Computed values

ωB97M-V//r²SCAN+rVV10 run on amorphous SiO2 with 4.1 OH per nm², reaction O-[C3H9Si]* + AlMe3 → O-AlMe2* + [C3H9Si]Me (AlMe3 = trimethylaluminium) at a full inhibitor layer of (dimethylamino)trimethylsilane (bound by SiMe3(NMe2) + H* → SiC3H9* + C2H7N; 2.8 per nm²), less one molecule per cell,, 1.45 nm² cell (remark: not checked against measurements; one patch of a glass that a learned potential made; the slab has a lower form) finished: ETS relative to the separated reactants = 1.07 eV, Ea from the adsorbed state = 2.04 eV, adsorbed-product state energy with respect to the isolated reactants = -1.29 eV, ΔE_rxn (separated reactants → separated products) = -0.83 eV
r²SCAN+rVV10 run on bare Ru(0001), reaction HfCp(NMe2)3 → Hf(C5H5)(NMe2)2* + NMe2* (HfCp(NMe2)3 = (cyclopentadienyl)tris(dimethylamido)hafnium) at a full inhibitor layer of butanoic acid (bound by nPrCOOH → C4H7O2* + ½ H2; 6.3 per nm²), 1.57 nm² cell (remark: not checked against measurements; a surface atom is drawn up, over an unknown barrier; an inhibitor lifts off the surface, over an unknown barrier; from a constrained structure, not a true saddle; includes a rearrangement of the surface; its electronic state is in doubt; the inhibitors move aside, over an unknown barrier) finished: ETS relative to the separated reactants = 6.01 eV, Ea from the adsorbed state = 6.63 eV, inhibitor-induced shift in transition-state energy (inhibited minus uninhibited surface, each at its best site) = 8.49 eV